Simulation summary

Si(110) with a single fluorine atom chemisorbed on each first-layer silicon atom, etch step F2(g) → F (on the site's neighbour Si) + F (on the site's own Si), with the surface's Si-Si parted (the first reaction of F2 near the Si-Si back bond of (*Si)(*SiF)2SiF), cell area 1.25 nm²
functional: transition-state theory on HSE06-D3(BJ)//r²SCAN+rVV10
remark: r2SCAN+rVV10 missed its lab check on barriers; another bond may react more easily
log10 of the rate of crossing the barrier in s⁻¹ (from the gas at 1 Torr, per free site, 25 °C): -1.7
log10 of the rate of crossing the barrier in s⁻¹ (from the gas at 1 Torr, per free site, 250 °C): 0.6
log10 of the rate of crossing the barrier in s⁻¹ (from the gas at 1 Torr, per free site, 600 °C): 1.9

amorphous-phase GaF3, ligand transfer F* + SiCl4 → Cl* + SiFCl3, which hands Cl to a top Ga atom (originally bonded to 5 F), 1.39 nm² supercell
functional: transition-state theory on HSE06-D3(BJ)//r²SCAN+rVV10
remark: r2SCAN+rVV10 missed its lab check on barriers; one site of one small amorphous model
log10 of the rate of crossing the barrier in s⁻¹ (from the gas at 1 Torr, per free site, 150 °C): 0.4
log10 of the rate of crossing the barrier in s⁻¹ (from the gas at 1 Torr, per free site, 250 °C): 0.5
log10 of the rate of crossing the barrier in s⁻¹ (from the gas at 1 Torr, per free site, 350 °C): 0.5
log10 of the rate constant of crossing the barrier in s⁻¹ (from the adsorbed state, 150 °C): 5.1
log10 of the rate constant of crossing the barrier in s⁻¹ (from the adsorbed state, 250 °C): 6.3
log10 of the rate constant of crossing the barrier in s⁻¹ (from the adsorbed state, 350 °C): 7.1

AlN(10-10) with NH2 on every surface Al and H on every surface N, one per atom, reaction N-AlMe(OiPr)* + N2H4 → N-Al(OiPr)(NHNH2)* + CH4 (co-reactant's ligand exchange; following N-H* + AlMe2(OiPr) → N-AlMe(OiPr)* + CH4; the grafted Al is bonded to one N and one NH2 of the surface), 0.93 nm² supercell
functional: transition-state theory on rev-vdW-DF2//r²SCAN+rVV10
remark: r2SCAN+rVV10 missed its lab check on barriers; a higher saddle may lie on the way; a lower path may exist
log10 of the rate of crossing the barrier in s⁻¹ (from the gas at 1 Torr, per free site, 100 °C): -12.0
log10 of the rate of crossing the barrier in s⁻¹ (from the gas at 1 Torr, per free site, 200 °C): -9.0
log10 of the rate of crossing the barrier in s⁻¹ (from the gas at 1 Torr, per free site, 300 °C): -7.1
log10 of the rate of crossing the barrier in s⁻¹ (from the gas at 1 Torr, per free site, 400 °C): -5.6
log10 of the rate constant of crossing the barrier in s⁻¹ (from the adsorbed state, 100 °C): -7.4
log10 of the rate constant of crossing the barrier in s⁻¹ (from the adsorbed state, 200 °C): -3.1

amorphous SiO2 with 4.1 F per nm², etch step (*O)SiF3 + H(g) → *O• + SiHF3(g) (H• breaking the last Si-O back bond, from the Si side; once the site has reacted with 2 HF), at a site where one Si atom starts bonded to F at 1.56, F at 1.57, F at 1.57, O at 1.60 Å, 1.45 nm² cell
functional: transition-state theory on rev-vdW-DF2//r²SCAN+rVV10
remark: r2SCAN+rVV10 missed its lab check on barriers; one patch of a glass that a learned potential made; one site of one small amorphous model; other bonds change too; semilocal DFT tends to lower or remove radicals' barriers; the products lie above the transition state; the surface is metastable, as it has a lower form
log10 of the rate of crossing the barrier in s⁻¹ (from the gas at 1 Torr, per free site, 25 °C): -24.4
log10 of the rate of crossing the barrier in s⁻¹ (from the gas at 1 Torr, per free site, 250 °C): -11.7
log10 of the rate of crossing the barrier in s⁻¹ (from the gas at 1 Torr, per free site, 600 °C): -5.0

H-covered 4H-SiC(0001) with bilayer steps, reaction AlCH3(g) + H* → AlH(CH3)* (insertion in a surface bond) at a surface C atom at a step's edge, 2.62 nm² cell
functional: transition-state theory on ωB97M-V//r²SCAN+rVV10 with a CCSD(T) cluster correction
remark: not checked against measurements; a barrierless path may exist
log10 of the rate of crossing the barrier in s⁻¹ (from the gas at 1 Torr, per free site, 1100 °C): -1.6
log10 of the rate of crossing the barrier in s⁻¹ (from the gas at 1 Torr, per free site, 1350 °C): -0.8
log10 of the rate of crossing the barrier in s⁻¹ (from the gas at 1 Torr, per free site, 1600 °C): -0.1

(0001)-oriented β-Si3N4 with a mixed surface termination of F (6.0 per nm²) and NH (6.0 per nm²), ligand transfer F* + GeCl4 → Cl* + GeFCl3, which hands Cl to a top Si atom (originally bonded to 3 N and 1 F), 1.50 nm² supercell
functional: transition-state theory on ωB97M-V//r²SCAN+rVV10 with a CCSD(T) cluster correction
remark: r2SCAN+rVV10 missed its lab check on barriers
log10 of the rate of crossing the barrier in s⁻¹ (from the gas at 1 Torr, per free site, 150 °C): -28.0
log10 of the rate of crossing the barrier in s⁻¹ (from the gas at 1 Torr, per free site, 250 °C): -22.4
log10 of the rate of crossing the barrier in s⁻¹ (from the gas at 1 Torr, per free site, 350 °C): -18.6
log10 of the rate constant of crossing the barrier in s⁻¹ (from the adsorbed state, 150 °C): -21.2
log10 of the rate constant of crossing the barrier in s⁻¹ (from the adsorbed state, 250 °C): -14.9
log10 of the rate constant of crossing the barrier in s⁻¹ (from the adsorbed state, 350 °C): -10.6

Si0.5Ge0.5(100) with an Si-OH and an Ge-H end to every dimer, on alternate sides of the row, etch step (*GeH)(*Si)2Si(OH) + H2O(g) → (*Si)2Si(OH)2 + *GeH2 (H2O breaking the Si-Ge dimer bond), site Si initially bonded to O (1.66 Å), Si (2.35 Å), Si (2.37 Å) and Ge (2.47 Å), 1.22 nm² cell
functional: transition-state theory on r²SCAN+rVV10
remark: this method missed its lab check on barriers; one random arrangement of the alloy
log10 of the rate of crossing the barrier in s⁻¹ (from the gas at 1 Torr, per free site, 25 °C): -9.6
log10 of the rate of crossing the barrier in s⁻¹ (from the gas at 1 Torr, per free site, 250 °C): -4.5
log10 of the rate of crossing the barrier in s⁻¹ (from the gas at 1 Torr, per free site, 600 °C): -1.7
log10 of the rate constant of crossing the barrier in s⁻¹ (from the adsorbed state, 25 °C): -9.5
log10 of the rate constant of crossing the barrier in s⁻¹ (from the adsorbed state, 250 °C): -0.3
log10 of the rate constant of crossing the barrier in s⁻¹ (from the adsorbed state, 600 °C): 4.6

hydroxylated rutile SnO2(110) with 4.7 terminal OH and 4.7 bridging OH per nm², reaction OH* + AcOH → OAc* + H2O (surface group's replacement), 1.29 nm² supercell
functional: transition-state theory on ωB97M-V//r²SCAN+rVV10
remark: not checked against measurements; sensitive to the slab's thickness
log10 of the rate of crossing the barrier in s⁻¹ (from the gas at 1 Torr, per free site, 100 °C): -4.8
log10 of the rate of crossing the barrier in s⁻¹ (from the gas at 1 Torr, per free site, 200 °C): -3.9
log10 of the rate of crossing the barrier in s⁻¹ (from the gas at 1 Torr, per free site, 300 °C): -3.3
log10 of the rate of crossing the barrier in s⁻¹ (from the gas at 1 Torr, per free site, 400 °C): -2.8
log10 of the rate constant of crossing the barrier in s⁻¹ (from the adsorbed state, 100 °C): -1.4
log10 of the rate constant of crossing the barrier in s⁻¹ (from the adsorbed state, 200 °C): 1.4

Ge(001) surface with a 2×1 surface unit cell and H termination, reaction GeH4(g) + H* → GeH3* + H2(g) (exchange with a surface group; the molecule's Ge atom gives one of its own H atoms to the leaving group, and takes the surface's) at a surface Sn atom next to Ge, 2.56 nm² supercell
functional: transition-state theory on rev-vdW-DF2//r²SCAN+rVV10
remark: not checked against measurements
log10 of the rate of crossing the barrier in s⁻¹ (from the gas at 1 Torr, per free site, 300 °C): -10.6
log10 of the rate of crossing the barrier in s⁻¹ (from the gas at 1 Torr, per free site, 400 °C): -8.3
log10 of the rate of crossing the barrier in s⁻¹ (from the gas at 1 Torr, per free site, 500 °C): -6.5
log10 of the rate constant of crossing the barrier in s⁻¹ (from the adsorbed state, 300 °C): -2.7

TiN(111) with a full monolayer of NH in the next-layer N positions, reaction N-TiI3* + NH3 → N-TiI2(NH2)* + HI (co-reactant's ligand exchange; following N-H* + TiI4 → N-TiI3* + HI; the grafted Ti is bonded to one N and two NH of the surface), 0.93 nm² supercell
functional: transition-state theory on r²SCAN+rVV10
remark: this method missed its lab check on barriers; a higher saddle may lie on the way; the products lie above the transition state; the reference surface isn't in its lowest form
log10 of the rate of crossing the barrier in s⁻¹ (from the gas at 1 Torr, per free site, 100 °C): -10.3
log10 of the rate of crossing the barrier in s⁻¹ (from the gas at 1 Torr, per free site, 200 °C): -7.6
log10 of the rate of crossing the barrier in s⁻¹ (from the gas at 1 Torr, per free site, 300 °C): -5.8
log10 of the rate of crossing the barrier in s⁻¹ (from the gas at 1 Torr, per free site, 400 °C): -4.4
log10 of the rate constant of crossing the barrier in s⁻¹ (from the adsorbed state, 100 °C): -9.9
log10 of the rate constant of crossing the barrier in s⁻¹ (from the adsorbed state, 200 °C): -5.2

H-terminated GaN(000-1), reaction InCH3(g) + H* → InH(CH3)* (insertion in a surface bond) at a surface N atom, three-quarters of the surface atoms H-terminated, A = 1.05 nm² per cell
functional: transition-state theory on RPBE//r²SCAN+rVV10
remark: not checked against measurements
log10 of the rate of crossing the barrier in s⁻¹ (from the gas at 1 Torr, per free site, 700 °C): -3.3
log10 of the rate of crossing the barrier in s⁻¹ (from the gas at 1 Torr, per free site, 900 °C): -2.3
log10 of the rate of crossing the barrier in s⁻¹ (from the gas at 1 Torr, per free site, 1100 °C): -1.5
log10 of the rate constant of crossing the barrier in s⁻¹ (from the adsorbed state, 700 °C): 6.0
log10 of the rate constant of crossing the barrier in s⁻¹ (from the adsorbed state, 900 °C): 7.3

2×1-reconstructed Ge(001), otherwise H-terminated, reaction SiH2Cl2(g) → SiH2Cl* + Cl* (dissociative adsorption; SiH2Cl goes to the Ge atom and Cl to the B atom) at the two atoms of one dimer (bare Ge and bare B), 2.56 nm² supercell
functional: transition-state theory on rev-vdW-DF2//r²SCAN+rVV10
remark: r2SCAN+rVV10 missed its lab check on barriers
log10 of the rate of crossing the barrier in s⁻¹ (from the gas at 1 Torr, per free site, 300 °C): 0.4
log10 of the rate of crossing the barrier in s⁻¹ (from the gas at 1 Torr, per free site, 400 °C): 0.5
log10 of the rate of crossing the barrier in s⁻¹ (from the gas at 1 Torr, per free site, 500 °C): 0.7
log10 of the rate constant of crossing the barrier in s⁻¹ (from the adsorbed state, 300 °C): 8.5
log10 of the rate constant of crossing the barrier in s⁻¹ (from the adsorbed state, 400 °C): 9.0
log10 of the rate constant of crossing the barrier in s⁻¹ (from the adsorbed state, 500 °C): 9.3

HfF4(100), ligand transfer F* + HI → I* + HF, which hands I to a top Hf atom (originally bonded to 6 F), 1.52 nm² supercell
functional: transition-state theory on rev-vdW-DF2//r²SCAN+rVV10
remark: r2SCAN+rVV10 missed its lab check on barriers; a lower path may exist; the products lie above the transition state
log10 of the rate of crossing the barrier in s⁻¹ (from the gas at 1 Torr, per free site, 150 °C): -0.1
log10 of the rate of crossing the barrier in s⁻¹ (from the gas at 1 Torr, per free site, 250 °C): 0.3
log10 of the rate of crossing the barrier in s⁻¹ (from the gas at 1 Torr, per free site, 350 °C): 0.6
log10 of the rate constant of crossing the barrier in s⁻¹ (from the adsorbed state, 150 °C): 5.3
log10 of the rate constant of crossing the barrier in s⁻¹ (from the adsorbed state, 250 °C): 6.6
log10 of the rate constant of crossing the barrier in s⁻¹ (from the adsorbed state, 350 °C): 7.5

bare InAs(110), etch step CHF3(g) → CHF2 (on 1 As) + F (on 1 In) (CHF3 breaking its C-F bond), 1.57 nm² cell
functional: transition-state theory on RPBE//r²SCAN+rVV10
remark: not checked against measurements
log10 of the rate of crossing the barrier in s⁻¹ (from the gas at 1 Torr, per free site, 25 °C): -26.0
log10 of the rate of crossing the barrier in s⁻¹ (from the gas at 1 Torr, per free site, 250 °C): -14.1
log10 of the rate of crossing the barrier in s⁻¹ (from the gas at 1 Torr, per free site, 600 °C): -7.5

diamond(100)(2×1) with a single H on every dimer atom, etch step (*C)2(*CH)CH + CF3(g) → (*C)2(*CH)C• + CHF3(g) (CF3• taking H), cell area 1.01 nm²
functional: transition-state theory on HSE06-D3(BJ)//r²SCAN+rVV10 with a ωB97M-V cluster correction
remark: r2SCAN+rVV10 missed its lab check on barriers; semilocal DFT tends to lower or remove radicals' barriers
log10 of the rate of crossing the barrier in s⁻¹ (from the gas at 1 Torr, per free site, 25 °C): -0.7
log10 of the rate of crossing the barrier in s⁻¹ (from the gas at 1 Torr, per free site, 250 °C): 0.7
log10 of the rate of crossing the barrier in s⁻¹ (from the gas at 1 Torr, per free site, 600 °C): 1.8
log10 of the rate constant of crossing the barrier in s⁻¹ (from the adsorbed state, 25 °C): 8.0

(001) surface of monoclinic HfO2, hydroxylated with 7.6 bridging OH per nm², reaction O-Zr(NMe2)3* + H2O → O-Zr(NMe2)2(OH)* + HNMe2 (co-reactant's ligand exchange; following O-H* + Zr(NMe2)4 → O-Zr(NMe2)3* + HNMe2; the grafted Zr is bonded to two O and one OH of the surface), cell area 1.06 nm²
functional: transition-state theory on rev-vdW-DF2//r²SCAN+rVV10
remark: r2SCAN+rVV10 missed its lab check on barriers; a higher saddle may lie on the way; a lower path may exist; the barrier may be largely the molecule's release from another site
log10 of the rate of crossing the barrier in s⁻¹ (from the gas at 1 Torr, per free site, 100 °C): 4.8
log10 of the rate of crossing the barrier in s⁻¹ (from the gas at 1 Torr, per free site, 200 °C): 4.2
log10 of the rate of crossing the barrier in s⁻¹ (from the gas at 1 Torr, per free site, 300 °C): 3.8
log10 of the rate of crossing the barrier in s⁻¹ (from the gas at 1 Torr, per free site, 400 °C): 3.6
log10 of the rate constant of crossing the barrier in s⁻¹ (from the adsorbed state, 100 °C): 5.0
log10 of the rate constant of crossing the barrier in s⁻¹ (from the adsorbed state, 200 °C): 6.8